Simulation summary

Si3Ge (P-4m2) with Sn on 0.521% of the Si sites (1.9×10²⁰ cm⁻³), ordered alloy, periodic array of neutral dopants, site beside 2 Si and 2 Ge, at the undoped r2SCAN lattice, site symmetry mm2
functional: r2SCAN
remark: not checked against measurements; another form is close in energy, and other methods may prefer it
lattice strain along c if the cell were freed: 0.076 %
lattice strain perpendicular to c if the cell were freed: 0.075 %
linear lattice strain per dopant density: 4.00 Å³
calculated change in the band gap from the dopants' lattice strain alone: 0.005 eV